Calculated properties

DFT-HSE06 gives the Zn_Sn–Zn_Sn complex in cassiterite (SnO2) (charge -3, spin 1/2, about Cs symmetry, nucleus: Sn with 6 O at 2.00 to 2.10 Å, 2.1 Å from the atom with the most spin) (remark: the isotropic part lacks core polarization) a principal ¹¹⁹Sn hyperfine value (smallest in size) of 215 MHz, a principal ¹¹⁹Sn hyperfine value (middle in size) of 219 MHz and a principal ¹¹⁹Sn hyperfine value (largest in size) of 243 MHz.